Calculated properties

[transition-state theory on rev-vdW-DF2//r2SCAN+rVV10] a-SiO2 with an OH site density of 4.1 sites/nm², bis(N,N'-diisopropylacetamidinato)cobalt adsorbed on a full inhibitor layer of (dimethylamino)trimethylsilane (bound by SiMe3(NMe2) + H* → SiC3H9* + C2H7N; 2.8 per nm²), 1.45 nm² cell (remark: not checked against measurements; one patch of a glass that a learned potential made; the slab has a lower form; with estimated vibrations): log10 of the rate coefficient for molecular desorption in s⁻¹ at 150 °C = 12.6
[transition-state theory on optB88-vdW//r2SCAN+rVV10] Cu(111) (clean surface), (1-ethyl-1,4-cyclohexadiene)(ethylbenzene)ruthenium adsorbed on a full inhibitor layer of aniline (bound by aniline → C6H6N* + ½ H2; 5.4 per nm²), less one molecule per cell,, 1.48 nm² cell (remark: not checked against measurements; with estimated vibrations): log10 of the rate coefficient for molecular desorption in s⁻¹ at 150 °C = 9.6, log10 of the rate coefficient for molecular desorption in s⁻¹ at 250 °C = 11.5, log10 of the rate coefficient for molecular desorption in s⁻¹ at 350 °C = 12.7
[transition-state theory on r2SCAN+rVV10] bare TiN(100), GaCl3 adsorbed on a full inhibitor layer of butanethiol (bound by BuSH → C4H9S* + ½ H2; 5.6 per nm²), 1.78 nm² cell (remark: not checked against measurements; the reference layer relaxed to a lower form; with estimated vibrations): log10 of the rate coefficient for molecular desorption in s⁻¹ at 150 °C = 12.5
[transition-state theory on r2SCAN+rVV10] NH2/NH-terminated amorphous Si3N4 (4.3 NH2/nm², 4.3 NH/nm²), (cyclopentadienyl)tris(dimethylamido)hafnium adsorbed on a full inhibitor layer of octylphosphonic acid (bound by OctPO3H2 + NH2* → PC8H18O3* + NH3; 4.3 per nm²), less one molecule per cell,, 1.16 nm² cell (remark: not checked against measurements; one patch of a glass that a learned potential made; the reference layer relaxed to a lower form; the slab has a lower form; with estimated vibrations): log10 of the rate coefficient for molecular desorption in s⁻¹ at 150 °C = 11.7
[transition-state theory on optB88-vdW//r2SCAN+rVV10] bare W(110), HfI4 adsorbed on a full inhibitor layer of butanethiol (bound by BuSH → C4H9S* + ½ H2; 6.1 per nm²), 1.48 nm² cell (remark: not checked against measurements; with estimated vibrations): log10 of the rate coefficient for molecular desorption in s⁻¹ at 150 °C = 12.2
[transition-state theory on r2SCAN+rVV10] monoclinic HfO2(-111) chlorinated to 2.3 Cl/nm² at terminal sites and 6.9 Cl/nm² at bridging sites, MoF6 adsorbed, 1.31 nm² cell (remark: not checked against measurements; includes the strain of a crowded layer): log10 of the rate coefficient for molecular desorption in s⁻¹ at 150 °C = 12.6
[transition-state theory on r2SCAN+rVV10] Ru(0001) (clean surface), tris(acetylacetonato)ruthenium adsorbed on a full inhibitor layer of butanethiol (bound by BuSH → C4H9S* + ½ H2; 5.7 per nm²), 1.57 nm² cell (remark: not checked against measurements; with estimated vibrations): log10 of the rate coefficient for molecular desorption in s⁻¹ at 150 °C = 11.7